DFT results

crystal & space group & case & functional & remark & result \\
\hline
Mo(110), with half a layer of O in threefold hollows (2×1) & - & C atom (bonded to 2 F and C, and to Mo of the surface; one of 2 alike) of intact adsorbed hexafluorobutadiene, coverage 0.89 per nm² & r²SCAN ΔSCF on r²SCAN+rVV10 geometries & its lab check passed, but had no case like this; a bond of the surface opens & core-level C 1s binding energy (from the Fermi level, calibrated to one measured line) 287.66 eV \\
non-crystalline HfO$_{2}$ layer over a non-crystalline InGaZnO$_{4}$ underlayer & - & model's 14 Hf atoms bonded to six O in the amorphous HfO2 in a stack & PBEsol on HSE06 geometries & atoms' shifts narrowly missed their lab check; one small model of the interface; the frozen core made Hf's shifts 21% too large in test molecules & mean initial-state Hf 4f binding-energy shift (relative to the mean line inside the amorphous HfO2) -0.09 eV; lowest initial-state Hf 4f binding-energy shift (relative to the mean line inside the amorphous HfO2) -0.41 eV; highest initial-state Hf 4f binding-energy shift (relative to the mean line inside the amorphous HfO2) 0.47 eV \\
clean RuAl(110) & - & surface Ru atom (bonded to H, 6 Al and 4 Ru; level with the adsorbate-free surface's top heavy atom; one of 2 alike) beside reacted Pt(MeCp)Me3 (split into C8H12Pt (on Al and Ru), CH3 (on Al and Ru) and H (on Ru)), coverage 1.00 × 10¹⁴ cm⁻² & RPBE ΔSCF on r²SCAN+rVV10 geometries & its lab check passed, but had no case like this; other products may be lower & core-level Ru 3d5/2 binding-energy shift (relative to the substrate's own line) -0.12 eV \\
the gas-phase ion-pair formation e⁻ + iPr → C3H6⁺ + H⁻ + e⁻ & - & parent molecule: isopropyl radical & PBE0-D3(BJ)//ωB97X-D3(BJ) & not checked against measurements & thermochemical threshold energy at 0 K 10.45 eV \\
substitutional fluorine impurity (F_O) in an amorphous oxide of In and Zn in the atomic ratio 1:2 & - & O site originally coordinated by two Zn at 1.95 and 1.98 Å and two In at 2.17 and 2.28 Å & r²SCAN & a learned potential made the glass; not checked against measurements; one site in one model; in a larger cell the conduction band may take its electrons & transition level below conduction band (+1/-1) -1.32 eV \\
CuAu-type In$_{0.5}$Ga$_{0.5}$As & - & indium vacancy (V$_\text{In}$), net magnetization 1 μB (q = 0), 2 μB (q = -1) & DD-r²SCAN & other motions may carry the capture; from an extrapolated curve; such barriers missed their lab check, and real ones can be far lower & Marcus capture barrier (electron capture at charge 0) 0.07 eV \\
a-InGaZnO (In:Ga:Zn = 2:1:1) & - & In atom (neighbours O at 2.06, 2.07, 2.08, 2.13 and 2.50 Å; nearest metal Ga at 3.11 Å; 2.34 Å from the defect) at an O vacancy (charge +1; the missing O was bonded to 3 In and 1 Zn; nearest metals In at 2.0 Å, Zn at 2.1 Å, In at 2.3 Å, In at 2.3 Å and In at 3.7 Å) & HSE06 on r²SCAN geometries & not checked against measurements; a learned potential made the glass; it may ionize in a larger cell; this method's Ga and In couplings were 30 to 70% too small in two measured radicals; the isotropic part lacks core polarization; this form is never the stable one in HSE06 & isotropic ¹¹⁵In hyperfine coupling 317 MHz; principal ¹¹⁵In hyperfine value (smallest in size) 306 MHz; principal ¹¹⁵In hyperfine value (middle in size) 307 MHz; principal ¹¹⁵In hyperfine value (largest in size) 337 MHz \\
zinc blende BN & - & chromium substitutional on boron (Cr$_\text{B}$), charge state +1, 2 unpaired electrons & HSE06 & from a small supercell, whose images affect the defect strongly & on-site force constant of Cr (in any direction) 39.0 eV/Å² \\
H-terminated Si(110) (apart from the reaction site) & - & band of the Si-H stretch of SiH bonded to Ge and two Si (one mode per cell) at the reacting site after the step GeH3* → GeH* + H2(g) (at two bonded surface atoms (Ge-GeH3 and Ge-H)), in-plane cell area of 1.3 nm² & PBEsol & the product may have lower forms & mean length of the stretching bonds 1.504 Å \\
2H-MoSe$_{2}$ & - & arsenic at an interstitial site (As$_\text{i}$) & DD-RSH-CAM & a lower state may be missing; may be too deep; a charge may not be stable; a less sure level; this method missed its lab check & transition level above valence band (+2/0) 0.25 eV; transition level below conduction band (+2/0) 1.14 eV \\
Al$_{2}$Cu & I4/mcm & pair of substitutional titanium atoms on the Al sublattice, θ phase structure, 96-site supercell, 5.04 Å apart, on lattice sites 4.74 Å apart, sharing 1 host neighbour & r²SCAN & not checked against measurements; may not be converged with the k-mesh & binding energy (positive if they attract) 0.006 eV \\
monoclinic ZrO$_{2}$ & - & iron substitutional on zirconium (Fe$_\text{Zr}$) & DD-RSH-CAM & less sure for a partly filled d or f shell; a charge may not be stable; this method missed its lab check & transition level above valence band (+1/0) 1.34 eV; transition level below conduction band (+1/0) 4.95 eV; transition level above valence band (0/-1) 1.54 eV; transition level below conduction band (0/-1) 4.74 eV \\
rutile TiO$_{2}$ & - & chromium at an interstitial site (Cr$_\text{i}$) & r²SCAN with HSE06 band edges & a lower state may be missing; less sure for a partly filled d or f shell; the host's gap is unsure & transition level above valence band (+4/+3) 1.28 eV; transition level below conduction band (+4/+3) 2.10 eV; transition level above valence band (+3/+2) 2.82 eV; transition level below conduction band (+3/+2) 0.56 eV \\
Ta & Im-3m & sulfur displaced off-center from the tantalum lattice site & LAK + defect scattering theory & - & residual resistivity in the dilute limit 7.95 μΩ cm per at.% \\
reaction Al(iPr-amd)* → Al* + iPr-amd* on Cu(111) & - & iPr-amd: N,N'-diisopropylacetamidinate & harmonic transition-state theory on r²SCAN+rVV10//rev-vdW-DF2 & the same calculation in rev-vdW-DF2 missed its lab check on barriers & log10 of the forward rate constant in s⁻¹ (200 °C) -9.3; log10 of the forward rate constant in s⁻¹ (300 °C) -5.8; log10 of the forward rate constant in s⁻¹ (400 °C) -3.3; log10 of the backward rate constant in s⁻¹ (300 °C, per site at unit coverages) 11.0 \\
polar orthorhombic HfO$_{2}$ (space group 29) with cation-site La at 6.25% and compensating O vacancies on 1.56% of the O sublattice & - & (001) film, -1% epitaxial strain, one Hf$_{30}$La$_{2}$O$_{63}$ SQS supercell & r²SCAN & not checked against measurements & lattice constant a 5.228 Å; lattice constant b 5.006 Å; lattice constant c 5.139 Å \\
AlN & P6$_{3}$mc & ordered alloy formed by replacing 1 out of every 8 Al atoms with Mn, wurtzite phase, neutral Al$_{7}$MnN$_{8}$ cell with P3m1 symmetry, sheared on the (10-10) plane in the [-12-10] direction, all other stresses relaxed to zero & RPBE & - & true shear stress (at 21% shear strain) 13.8 GPa; true shear stress (at 22.8% shear strain) 13.7 GPa; true shear stress (at 24.5% shear strain) 12.7 GPa \\
gas-phase reaction InH2(OEt) → InH2(OH) + C2H4 & - & - & transition-state theory on ωB97M(2)//PBE0-D3(BJ) & not checked against measurements & log10 of the high-pressure rate constant in s⁻¹ (200 °C) -15.0; log10 of the high-pressure rate constant in s⁻¹ (300 °C) -10.0; log10 of the high-pressure rate constant in s⁻¹ (400 °C) -6.5 \\
monoclinic P21/c ZrO$_{2}$ with 18.8% cation-site Gd doping and 4.69% of O sites vacant for charge compensation & - & fully relaxed, single Zr$_{26}$Gd$_{6}$O$_{61}$ SQS & LDA & not checked against measurements & mean optical permittivity 5.06 \\
an adatom of Se on free-standing monolayer PdSe2 (pentagonal) & - & - & HSE06 & such values missed their lab check & transition level above valence band (+1/0) -0.34 eV; transition level below conduction band (+1/0) 2.55 eV; transition level relative to the vacuum level (+1/0) -6.31 eV; transition level above valence band (0/-1) 2.31 eV; transition level below conduction band (0/-1) -0.10 eV; transition level relative to the vacuum level (0/-1) -3.67 eV \\
the gas-phase dissociation AlH2(hmds)⁻ → AlH2 + hmds⁻ & - & hmds: bis(trimethylsilyl)amido & ωB97M-V//ωB97X-D3(BJ) & not checked against measurements & dissociation energy at 0 K 2.45 eV \\
AlMe3 adsorbed on zinc-blende ZnS(110), with one H2S for each top Zn, a third of them split into SH and H & - & molecular adsorption, coverage 0.82 nm⁻² & r²SCAN+rVV10 & not checked against measurements & adsorption energy (against half a free Al2Me6 molecule) -0.40 eV \\
Si$_{2}$N$_{2}$O & Cmc2$_{1}$ & fluorine–vacancy complex (F$_\text{O}$–V$_\text{N}$), charge +1, spin 1/2, about C1 symmetry, nucleus: Si with 1 O at 1.62 Å and 3 N at 1.71 to 1.72 Å, 2.92 Å from the atom with the most spin & HSE06 & this charge is never the stable one; the isotropic part lacks core polarization & isotropic ²⁹Si hyperfine coupling a -19.7 MHz; axial ²⁹Si hyperfine coupling b (A∥ = a + 2b) -1.81 MHz \\
reaction Al(CH3)3Cl* + TiCpCl2* → Ti(CH3)CpCl2* + Al(CH3)2Cl* on Al-terminated Al3Ti(110) & - & - & rev-vdW-DF2 & this method puts whole depositions too far uphill; an adsorbate has partly split & reaction energy (each species adsorbed separately) 0.35 eV \\
Cd$_{2}$Lu & P6/mmm & - & TASK & not checked against measurements; the lattice has imaginary phonons at 295 K in one or more functionals & ballistic conductance per area (across the (0001) plane) 0.800 ×10¹⁵ S/m²; ballistic conductance per area (across the (10-10) plane) 0.584 ×10¹⁵ S/m²; ballistic conductance per area (across the (11-20) plane) 0.602 ×10¹⁵ S/m²; ballistic conductance per area (across the (10-11) plane) 0.778 ×10¹⁵ S/m²; ballistic conductance per area (mean over all planes) 0.699 ×10¹⁵ S/m² \\
lanthanum and molybdenum co-doped HfO$_{2}$, monoclinic P21/c polymorph, 12.5% and 6.25% of cation sites respectively & - & fully relaxed, single Hf$_{26}$La$_{4}$Mo$_{2}$O$_{64}$ SQS & r²SCAN+rVV10 & the monoclinic phase is strongly distorted & mean Bader charge of La 2.16 e; mean Bader charge of Hf 2.72 e; mean Bader charge of Mo 2.89 e; mean Bader charge of O -1.33 e \\
InAs & - & oxygen substitutional on arsenic (O$_\text{As}$) & HSE06 & this method missed its lab check & highest stable charge 1 e; lowest stable charge 0.00 e \\
IrAl & Pm-3m & free-standing 0.43 nm thick (111) film, 5 atomic layers, both faces Al-terminated, 300 K, current along [10-1] & RPBE on rescaled r²SCAN geometries & not checked against measurements & ballistic conductance per width 3.98 G₀/nm; ballistic conductance per cross-sectional area 0.705 ×10¹⁵ S/m²; ratio to the bulk's ballistic conductance per area 2.20; ratio to the bulk's conductivity (at the same constant relaxation time) 1.34 \\
amorphous In-Ga-Zn oxide (In:Ga:Zn = 5:1:3) & - & In atom (bonded to 5 O; to 6 O without the defect; 2.92 Å from the defect) at interstitial H (charge -1; as a hydroxyl; nearest metals Ga at 2.4 Å, In at 2.4 Å, In at 2.7 Å, Ga at 2.9 Å and In at 2.9 Å) & r²SCAN & such values missed their lab check, which had only other elements; a learned potential made the glass; the structure isn't a minimum in HSE06; metals trap two of the electrons, and in HSE06 such forms are almost never as stable as charge +1; includes a lasting rearrangement of the glass & quadrupole coupling C_Q of ¹¹⁵In -279 MHz; field-gradient asymmetry η 0.12 \\
free-standing HfO$_{2}$ slab (parent phase: polar orthorhombic Pca21, orientation: (100), cation layers: 3) & - & without surface passivation, polar axis along [001] & r²SCAN+rVV10 & not checked against measurements; it may have no barrier to the lower form; only metastable & surface energy (mean of both faces) 2.74 J/m²; energy relative to the bulk monoclinic (P21/c) phase 1484.3 meV per cation; energy above the lowest structure found for this film 464 meV per cation; magnitude of the difference between its faces' vacuum levels 0.00 eV \\
gas-phase reaction Fe(acac)2 + H2O → Fe(OH)(acac) + Hacac & - & acac: acetylacetonato & ωB97M-V & - & magnitude of the transition state's imaginary frequency 226 cm-1; O-H distance in the transition state (breaking bond) 1.321 Å; Fe-O distance in the transition state (breaking bond) 3.732 Å; O-H distance in the transition state (forming bond) 1.106 Å; Fe-O distance in the transition state (forming bond) 1.927 Å \\
bond scission in SiH$_{3}$SiH$_{2}$SiH$_{2}$* giving SiH$_{3}$SiH$_{2}$* and SiH$_{2}$* on C49-TiSi$_{2}$(021) terminated by Si atoms (lattice constants a < c < b) & - & - & harmonic transition-state theory on r²SCAN+rVV10//rev-vdW-DF2 & the same calculation in rev-vdW-DF2 missed its lab check on barriers & log10 of the forward rate constant in s⁻¹ (200 °C) 6.1; log10 of the forward rate constant in s⁻¹ (300 °C) 7.3; log10 of the forward rate constant in s⁻¹ (400 °C) 8.2; log10 of the backward rate constant in s⁻¹ (300 °C, per site at unit coverages) 3.0 \\